YCu2Zn in Pnma, #62, neutral copper vacancy defect (9-fold site), 32-atom cell | DFT (r2SCAN) | average outward displacement of the defect's nearest neighbors -0.023 Å | maximum host-atom displacement 0.202 Å